DFT results

## Ir [Fm-3m], molybdenum as a solute on the (111) face, unreconstructed stepped (332) surface, 12.5 Å wide terraces, close-packed B steps with triangular microfacets, decorated with one Mo adatom every 8.1 Å along the edge
PBEsol results
height above the unrelaxed step edge: -0.15 Å
offset from the unrelaxed step edge towards the lower terrace: 2.13 Å
shortest Mo-Ir distance: 2.49 Å

## Rh [Fm-3m], Cl atom adsorption on the (111) surface, Cl adsorbed at the close-packed B step (triangular microfacet) of unreconstructed stepped (332) with 12.3 Å wide terraces, coordinated to 1 edge Rh, one adsorbate every 8.0 Å along the step
PBEsol results
height above the unrelaxed step edge: 1.85 Å
offset from the unrelaxed step edge towards the lower terrace: 1.06 Å
shortest Cl-Rh distance: 2.22 Å